Simulation summary

When CoCu₂Sn₄ [C2/m, No. 12] is calculated with r2SCAN, the ρ is 8.399 g cm⁻³, the mean nearest-neighbor separation is 2.564 Å, the lattice parameter along the a axis is 12.33 Å, the length of lattice vector b is 4.083 Å, the c-axis lattice parameter is 5.376 Å and the conventional unit cell angle β is 105.1 °. We ran r2SCAN on Sn₄Zn₄Se₇Te [P3m1, No. 156] and found that its ρ is 4.849 g cm⁻³, its mean nearest-neighbor separation is 2.594 Å, its lattice parameter along the a axis is 4.018 Å, its c-axis lattice parameter is 34.71 Å and its ⟨d⟩ from the Sn site to its 4 NNs is 3.052 Å.